Simulation summary

At the vdW-DF3-opt1 level, an isolated sheet of Pt1 Se2 shows an electron affinity of 4.52 eV. At the PBEsol+D3(BJ) level, Br2 Cl4 Cs2 Te1(100) surface (space group #139) (11.3 Å film) shows an electron affinity of 3.80 eV.